DD-r²SCAN gives Li on Hf's site in monoclinic HfO2 in P21/c (net spin 1 μB at charge 0 and 0 μB at charge -1) (remark: the host also self-traps holes; such barriers missed their lab check, and real ones can be far lower) a Marcus activation energy for hole capture by the defect in charge state -1 of 0.02 eV.
HSE predicts that the F–Au complex (F(i)–Au(Si)) in diamond cubic Si in Fd-3m (net spin 1 μB at charge +1 and 2 μB at charge 0) (remark: it has rearranged away from the named sites; the spin is unsure; such barriers missed their lab check, and real ones can be far lower) has a Marcus activation energy for electron capture by the defect in charge state +1 of 1.03 eV and a Marcus activation energy for hole capture by the defect in charge state 0 of 0.21 eV.